| crystal | space group | method | remark | result |
|---|---|---|---|---|
| Al<sub>2</sub>Bi<sub>2</sub>SrO<sub>7</sub> | #155 | r²SCAN | - | strongest infrared line 717 cm-1; strongest infrared line's intensity 1736 km/mol; total infrared intensity 7253 km/mol; highest polar longitudinal frequency 948 cm-1 |
| In<sub>3</sub>CuSe<sub>5</sub> | #1 | r²SCAN+rVV10 and r²SCAN | signs depend on the cell's orientation | piezoelectric stress coefficient (e31) 0.09 C/m²; piezoelectric stress coefficient (e32) 0.07 C/m²; piezoelectric stress coefficient (e33) -0.02 C/m²; piezoelectric stress coefficient (e34) 0.06 C/m²; piezoelectric stress coefficient (e35) -0.11 C/m²; piezoelectric stress coefficient (e36) 0.19 C/m² |